| crystal | symmetry | method | remark | energy of formation [eV/atom] |
|---|---|---|---|---|
| Ca2MgNi2 | Immm, no. 71 | vdW-DF-cx | doubtful: it includes the strain energy of another functional's geometry | -0.15 |
| Ba4NiPt7P12 | P-1 | PET-OMat-S (machine-learned potential) | - | -0.86 |